First-principles data

formula, space group, theory, avg. Im ε_inter for λ from 800 to 2500 nm
Y3CSb, P4/mbm, r²SCAN, 21